Simulation summary

AuAg3 (#139)
functional: r2SCAN meta-GGA
resistivity ρ at 300 K: 3 μΩ-cm